{"compound": "Ti5Zn2Al", "space_group": "I4/mmm", "system": "(100) face, 9.9 Å slab", "method": "HSE06", "theoretical bandgap energy [eV]": 0.00}
{"compound": "Zr6MnSn2", "space_group": "P-62m", "method": "HSE06", "theoretical bandgap energy [eV]": 0.00}
{"compound": "KAlTi2O6", "space_group": "C2/c", "system": "(010) surface, 11.4 Å film", "method": "PBEsol", "theoretical bandgap energy [eV]": 2.71}
{"compound": "Au6Ag5Sn", "space_group": "C2/m", "system": "(010) face, 8.7 Å slab", "method": "EV93", "theoretical bandgap energy [eV]": 0.00}
{"compound": "Cr8C5P3", "space_group": "C2", "method": "mBEEF", "theoretical bandgap energy [eV]": 0.00}
{"compound": "CoNi2InSb", "space_group": "P-6m2", "system": "(11-20) face, 6.2 Å slab", "method": "PBEsol", "theoretical bandgap energy [eV]": 0.00}
{"compound": "Sc3Zn2Ga", "space_group": "P4/mmm", "system": "(110) face, 4.7 Å slab", "method": "HSE06", "theoretical bandgap energy [eV]": 0.00}
{"compound": "La3Al2Sn2", "space_group": "Immm", "method": "PBEsol", "theoretical bandgap energy [eV]": 0.00}
{"compound": "TiSnS4", "space_group": "P21/c", "system": "(001) face, 12.2 Å slab", "method": "HISS", "theoretical bandgap energy [eV]": 0.88}
{"compound": "Sc3In2Te6", "space_group": "C2/m", "system": "(110) face, 5.9 Å slab", "method": "HSE06", "theoretical bandgap energy [eV]": 0.00}
{"compound": "SnHgS2", "space_group": "P-3m1", "system": "(10-10) surface, 12.6 Å film", "method": "HSE06", "theoretical bandgap energy [eV]": 0.55}
{"compound": "AgAlSe2", "space_group": "Pna21", "expt.": "AgAlSe2 (chalcopyrite, I-42d): band gap 2.55 eV", "method": "HSE06", "theoretical bandgap energy [eV]": 2.43}
{"compound": "GaAlAs2", "space_group": "Imm2", "system": "(100) surface, 3.7 Å film", "method": "LDA", "theoretical bandgap energy [eV]": 0.00}
{"compound": "ordered HgSe0.5Te0.5", "space_group": "I-42d", "method": "LDA", "theoretical bandgap energy [eV]": 0.00}
{"compound": "CsInBr3", "space_group": "Fm-3m", "system": "(110) face, 16.1 Å slab", "method": "HISS", "theoretical bandgap energy [eV]": 2.08}
{"compound": "Sn2Se3", "space_group": "R-3m", "system": "two-dimensional crystal, layer count 3", "method": "mTASK", "theoretical bandgap energy [eV]": 0.00}
{"compound": "Ag3Al", "space_group": "C2/m", "method": "HSE06", "theoretical bandgap energy [eV]": 0.00}
{"compound": "Au3Cu", "space_group": "R-3m", "system": "(11-20) face, 5.7 Å slab", "expt.": "bulk Au3Cu (ordered L1_2, Pm-3m): band gap 0 eV (metallic, no gap)", "method": "r2SCAN", "theoretical bandgap energy [eV]": 0.00}
{"compound": "YScAgCu", "space_group": "P4mm", "system": "(110) surface, 7.2 Å film", "method": "r²SCAN+SOC", "theoretical bandgap energy [eV]": 0.00}
{"compound": "Ba3Au", "space_group": "Cmcm", "system": "(110) face, 8.4 Å slab", "method": "HSE06", "theoretical bandgap energy [eV]": 0.00}
{"compound": "YPd2ZnGa2", "space_group": "P-3m1", "system": "(11-20) surface, 4.3 Å film", "method": "HSE06", "theoretical bandgap energy [eV]": 0.00}
{"compound": "NiAgCu4", "space_group": "P-3m1", "system": "(11-20) surface, 7.8 Å film", "method": "PBEsol", "theoretical bandgap energy [eV]": 0.00}
{"compound": "Sc2IrCo", "space_group": "Fm-3m", "system": "(110) face, 11.1 Å slab", "method": "LDA", "theoretical bandgap energy [eV]": 0.00}
{"compound": "Rb2MgSnTe4", "space_group": "I-42m", "method": "DD-PBE0", "theoretical bandgap energy [eV]": 1.96}